According to PBE, tetragonal O6OsTc (#123) has a density of electronic states g(E) within roughly 0.2 eV on either side of the Fermi level of 0.299 states/eV per atom.
At the GFN1-xTB (tight binding) level, 1T-Se2Ti (P = 2 GPa) (remark: doubtful: it relaxed to a cell whose proportions differ from the given one's by over 8%) shows a density of electronic states g(E) within roughly 0.2 eV on either side of the Fermi level of 0.754 states/eV per atom and an average band velocity magnitude at E_F of 1.032 10⁵ m/s.
According to r2SCAN, orthorhombic NiSi (#59) has a density of electronic states g(E) within roughly 0.2 eV on either side of the Fermi level of 0.267 states/eV per atom and an average band velocity magnitude at E_F of 5.847 10⁵ m/s.
At the PBE level, Ge3C (P3m1) shows a density of electronic states g(E) within roughly 0.2 eV on either side of the Fermi level of 0.277 states/eV per atom.
According to LDA, Au5Sn (R32) (+0.8% biaxial strain in the (10-10) plane) has a density of electronic states g(E) within roughly 0.2 eV on either side of the Fermi level of 0.260 states/eV per atom and a half-trace of the in-plane stress tensor (compression negative) of 1.460 GPa.
According to PBEsol, trigonal HfMoN2 (#164) (-3% biaxial strain parallel to (10-10)) has a density of electronic states g(E) within roughly 0.2 eV on either side of the Fermi level of 0.318 states/eV per atom.
At the LDA level, hexagonal Hf3Pt (#194) shows a density of electronic states g(E) within roughly 0.2 eV on either side of the Fermi level of 0.989 states/eV per atom.
According to PBE, tetragonal Al2CoCu (#123) (uniaxial strain ∥ [100]: +1.5%) has a density of electronic states g(E) within roughly 0.2 eV on either side of the Fermi level of 0.356 states/eV per atom, an average band velocity magnitude at E_F of 6.099 10⁵ m/s, a degree of spin polarisation around E_F of 0.31 %, a largest single-site spin moment (m_max) of 0.549 μ_B, an E_strain of 1.093 meV/atom and a tension-positive uniaxial stress of 1.798 GPa.
At the PBE level, ZrWGa6 (C2/m) shows a density of electronic states g(E) within roughly 0.2 eV on either side of the Fermi level of 0.350 states/eV per atom.
According to PBE, orthorhombic Cu2O3Sr (#65) (-3% biaxial strain parallel to (001)) has a density of electronic states g(E) within roughly 0.2 eV on either side of the Fermi level of 0.301 states/eV per atom and an E_strain of 33.38 meV/atom.
At the AM05 level, tetragonal BiNiO2S (#99) shows a density of electronic states g(E) within roughly 0.2 eV on either side of the Fermi level of 0.692 states/eV per atom and a largest single-site spin moment (m_max) of 0.000 μ_B.
At the PW91 level, CuSn2 (Cmmm) (on the lattice of CuIn2) shows a density of electronic states g(E) within roughly 0.2 eV on either side of the Fermi level of 0.392 states/eV per atom.
At the PBEsol level, trigonal ClHg2P (#156) (in the Cd2PCl lattice) shows a density of electronic states g(E) within roughly 0.2 eV on either side of the Fermi level of 0.152 states/eV per atom.
At the GFN1-xTB (tight binding) level, trigonal SSeTi (#164) (uniaxial strain ∥ [1-100]: +1%) (remark: doubtful: it relaxed to a cell whose proportions differ from the given one's by over 8%) shows a density of electronic states g(E) within roughly 0.2 eV on either side of the Fermi level of 0.616 states/eV per atom, an E_strain of 0.688 meV/atom and a tension-positive uniaxial stress of 0.851 GPa.
According to LDA, tetragonal CoFe3MnNi (#99) (sheared by +3.6% between the [001] and [110] axes) (remark: doubtful) has a density of electronic states g(E) within roughly 0.2 eV on either side of the Fermi level of 1.579 states/eV per atom.
At the WC level, SnSi2 (Imma) (+3% shear strain between [100] and [001]) shows a density of electronic states g(E) within roughly 0.2 eV on either side of the Fermi level of 0.143 states/eV per atom.